Calculated properties

At the r2SCAN level, Se (space group Pm-3m, cubic) shows a density of states within about 0.4 eV of the Fermi energy of 0.502 states/eV per atom.